First-principles data

near-interface Mo_Al in an a-Al2O3/a-InGaZnO4 stack, 0.6 Å into the amorphous Al2O3 from interface 2, at a site bonded to 4 O; DFT-HSE06 (remark: one site in one model; one charge is only metastable; includes a wider rearrangement of the stack; not converged with the cell's size; this method missed its lab check; includes rebonding); E − EV of amorphous InGaZnO4 for the vertical +1 → +2 transition: 1.27 eV; reorganization energy in the final charge state, q = +1 → +2: 1.60 eV; configuration coordinate displacement ΔQ for the +2/+1 transition: 27.7 amu^½ Å
Zn on Si's site near the interface of amorphous SiO2 on amorphous InGaZnO4 (model 2), 0.9 Å into the amorphous SiO2 from interface 2, at a site bonded to 4 O; DFT-HSE06 (remark: one site in one model; includes a wider rearrangement of the stack; not converged with the cell's size; this method missed its lab check; includes rebonding); E − EV of amorphous InGaZnO4 for the vertical -1 → -2 transition: 2.67 eV; reorganization energy in the final charge state, q = -1 → -2: 1.54 eV; E − EV of amorphous InGaZnO4 for the vertical -2 → -1 transition: 0.26 eV; reorganization energy in the final charge state, q = -2 → -1: 0.87 eV; configuration coordinate displacement ΔQ for the -1/-2 transition: 6.4 amu^½ Å